Crystal & Space group & Functional & Electron effective mass [electron masses] & experimental value \\
\hline
InAlSb2 & I-42d & r2SCAN+rVV10 & 0.10 & - \\
monoclinic Li4MnTiO6 (lithium manganese titanium oxide) & C2 & r2SCAN+U & 4.30 & - \\
kermesite (antimony oxysulfide) & - & r2SCAN+rVV10 & 0.52 & - \\
SrO2 & Pnma & DFT (r2SCAN) & 0.69 & - \\
NaMoO2(PO4) & P21/c & DFT (r2SCAN) & 10.00 & - \\
PbCd(SeO4)2 & R-3 & DFT (r2SCAN) & 0.64 & - \\
tetragonal copper monoxide & P4_2/mmc & DFT (r2SCAN) & 1.40 & - \\
monoclinic LiPaMoO4 (lithium protactinium molybdenum oxide) & C2/m & r2SCAN+U & 5.70 & - \\
trigonal NiBiAtO6 & P-31c & r2SCAN+U & 1.20 & - \\
RhSBr & C2/m & r2SCAN+rVV10 & 0.49 & - \\
triclinic TlSrFe2Br8 (thallium strontium iron bromide) & P1 & r2SCAN+U+rVV10 & 46.00 & - \\
orthorhombic Li2ZnH4 (lithium zinc hydride) & Pnma & DFT (r2SCAN) & 0.45 & - \\
monoclinic magnesium pyrovanadate & C2/m & DFT (r2SCAN) & 3.10 & - \\
rhombohedral HfTl2Te3O12 & R-3m & DFT (r2SCAN) & 0.53 & - \\
triclinic C15H19NO2S & P-1 & r2SCAN+rVV10 & 17.00 & - \\
orthorhombic silicon(IV) oxide & Cmce & DFT (r2SCAN) & 0.61 & SiO2 (amorphous): electron mass 0.5 m_e (film, tunnelling effective mass, thermally grown thin oxide, Fowler-Nordheim tunnelling) \\
trigonal CaMg5P4 (calcium magnesium phosphide) & P-3m1 & DFT (r2SCAN) & 0.49 & - \\
rhombohedral AgK2AsCl6 & R-3 & r2SCAN+rVV10 & 0.49 & - \\
orthorhombic LiCaVO4 (lithium calcium vanadium oxide) & Cmcm & DFT (r2SCAN) & 3.50 & - \\
triclinic C24H30N4NiO2 & P-1 & r2SCAN+rVV10 & 44.00 & - \\
monoclinic Rb2Cu2NpTe4 (rubidium copper neptunium telluride) & C2/m & r2SCAN+rVV10 & 2.90 & - \\
hexagonal LiBa2CuAs2 (lithium barium copper arsenide) & P-6m2 & r2SCAN+rVV10 & 0.64 & - \\
monoclinic Cs5NaCl6 (cesium sodium chloride) & C2/m & r2SCAN+rVV10 & 0.45 & - \\
rhombohedral CaSc2ZrO6 (calcium scandium zirconium oxide) & R3 & DFT (r2SCAN) & 4.60 & - \\